Computed values

alpha-cristobalite SiO2 (101) surface carrying 4.9 × 10¹⁴ single silanols/cm², band of the antisymmetric Mo-Cl stretch of Cl bonded to Mo (one mode per cell) at the reacting site before the step O-MoCl4* + N2H4 → O-MoCl3(NHNH2)* + HCl (earlier: MoCl5 binds at O-H and loses Cl as HCl), computational cell 1.6 nm² in area by rev-vdW-DF2 (remark: such values missed their lab check in r2SCAN+rVV10) => harm. freq. 421 cm-1